{"compound": "a free-standing (111) film of 5 cation layers cut from non-polar orthorhombic (Pbcn) Hf0.5Zr0.5O2", "system": "indexed on a 4.9 × 5.7 × 5.2 Å cell, Hf and Zr in alternate planes, with 2 H2O taken up on each face per 48 Å² cell", "method": "LDA on r²SCAN+rVV10 geometries", "remark": "the same calculation in r2SCAN+rVV10 missed its lab check; it may have no barrier to the lower form; only metastable", "surface energy (mean of both faces, relative to the crystal and free H2O at 0 K) [J/m²]": 0.08}
{"compound": "a free-standing (101) film of 6 cation layers cut from rutile (P42/mnm) GeO2", "system": "2×1 cell, with 2 × (O replaced by 2 F) on each face per 46 Å² cell", "method": "r²SCAN+rVV10", "remark": "not checked against measurements", "surface energy (mean of both faces, relative to the crystal and free HF and H2O at 0 K) [J/m²]": 0.81, "energy relative to the bulk rutile (P42/mnm) phase and free HF and H2O at 0 K [meV per cation]": 195.1, "energy change from the bare film (per O replaced by 2 F, taking up HF and giving off H2O, negative if favorable) [eV]": -1.814, "magnitude of the difference between its faces' vacuum levels [eV]": 0.00, "change in ionisation energy from the bare film (from the bulk band edge, mean of both faces) [eV]": 1.37}
{"compound": "free-standing 8-cation-layer (11-20) slab of hexagonal P-3m1 La2O3", "system": "indexed with a = 3.9 Å, b = 3.9 Å, c = 6.1 Å, coverage of 4 H2O per 41 Å² on each surface", "method": "r²SCAN on r²SCAN+rVV10 geometries", "remark": "the same calculation in r2SCAN+rVV10 missed its lab check", "surface energy (mean of both faces, relative to the crystal and free H2O at 0 K) [J/m²]": -0.81, "energy change from the bare film (per H2O taken up, negative if favorable) [eV]": -1.248}
{"compound": "Ni(465) slab", "space_group": "Fm-3m, cubic", "system": "unreconstructed (111) vicinal", "method": "r²SCAN+rVV10 on rescaled PBEsol geometries", "remark": "not checked against measurements", "surface energy [J/m²]": 2.66, "measured": "Ni (Fm-3m): mean surface energy 1.86 J/m²"}